Formula & Space group & Case & Theory & Remark & Result \\
\hline
Ge$_3$O$_8$Si & P2/m, No. 10 & - & HSE06@PBE & - & theoretical band gap 4.24 eV \\
Ge$_2$Sn & P3m1, No. 156 & neutral tin-site vacancy (V$_{Sn}$) (site 1 of 2), in the tin-rich limit, using a cell of 24 atoms & PBE+D3 & doubtful: it includes the strain energy of another functional's geometry & formation energy 1.95 eV \\
AlP (aluminum phosphide) & - & (110) slab, thickness of about 10 Å, with substitution of the outermost P by As & PBEsol & - & mean distance to the nearest neighbour 2.361 Å; height between the outermost atoms 8.386 Å; distance from a replaced site to the nearest atom of the rest of the film 2.397 Å \\
Sn5Ge3 & P-43m & P substituting for Ge, 1 in 12 & PBE & doubtful: it includes the strain energy of another functional's geometry & substitution energy 0.17 eV \\